Calculated properties

| compound | system | theory | remark | result |
|---|---|---|---|---|
| amorphous SiO2 with 4.1 OH per nm² | band of the rock of CH3 bonded to C (mixed with the skeletal bend at N bonded to two C and Hf; skeletal bend at Hf bonded to three N and O; the 3rd highest in wavenumber of 3 such; one mode per cell) at the reacting site before the step O-H* + O-Hf(NEtMe)3* → (O)2Hf(NEtMe)2* + HNEtMe (earlier: Hf(NEtMe)4 binds at O-H and loses NEtMe as HNEtMe), 1.5 nm² cell | PBEsol | not checked against measurements; one small patch, and a learned potential made the glass; rough, from few k-points | sum of the two in-plane components of the infrared intensity per cell 20 km/mol |
| Si(001)-(2×1) surface terminated with hydrogen except at the reaction site | band of the antisymmetric Ge-H stretch of GeH3 bonded to Si (mixed with the antisymmetric Ge-H stretch of GeH3 bonded to Ge; 2 modes per cell) at the reacting site after the step Ge2H6(g) → GeH3* + GeH3* (at neighbouring atoms of two dimers in one row (bare Si and bare Ge)), slab model with a cell area of 2.4 nm² | PBEsol | not checked against measurements; the product may have lower forms | out-of-plane IR intensity per cell 0.8 km/mol |
| β-Si3N4(0001) surface terminated with 6.0 NH2 and 6.0 NH per nm² | band of the symmetric N-H stretch of weakly hydrogen-bonded NH2 bonded to Hf and Si (one mode per cell) at the reacting site before the step N-HfCl3* + NH3 → N-HfCl2(NH2)* + HCl (earlier: HfCl4 binds at N-H and loses Cl as HCl), slab model with a cell area of 1.5 nm² | PBEsol | not checked against measurements; rough, from few k-points | sum of the two in-plane components of the infrared intensity per cell 200 km/mol |